First-principles data

r²SCAN gives tetragonal MgTa₂Ru₅B₂ [P4/mbm] a maximum ρλ over the transport axes of 24.3 ×10⁻¹⁶ Ω m². r²SCAN gives orthorhombic Fe₃Co₃Ge₂ [Pmmm] a maximum ρλ over the transport axes of 19.7 ×10⁻¹⁶ Ω m² and a spin polarization P of the electric current of 83 %. r²SCAN predicts that tetragonal Sc₄IrAu₃ [P4/mmm] has a maximum ρλ over the transport axes of 10.8 ×10⁻¹⁶ Ω m². r²SCAN predicts that AgIn2 [I41/amd] has a maximum ρλ over the transport axes of 15.3 ×10⁻¹⁶ Ω m². r²SCAN predicts that monoclinic Rh₂Pt₈Sb [C2/m] has a maximum ρλ over the transport axes of 15.2 ×10⁻¹⁶ Ω m² and a spin polarization P of the electric current of 22 %. r²SCAN gives tetragonal Sr₂ZnReO₆ [I4/m] a maximum ρλ over the transport axes of 91.0 ×10⁻¹⁶ Ω m² and a spin polarization P of the electric current of 100 %. r²SCAN predicts that monoclinic Zr₈O₃N₂ [C2/m] has a maximum ρλ over the transport axes of 52.6 ×10⁻¹⁶ Ω m². r²SCAN predicts that tetragonal La₂Ni₃GaSn₄ [P-4m2] has a maximum ρλ over the transport axes of 39.6 ×10⁻¹⁶ Ω m².